Computed values

BLYP gives cubic GeTe (Fm-3m) a lattice parameter along the a axis of 6.203 angstrom. Measurements on it find a = 6 Å (cubic rock-salt).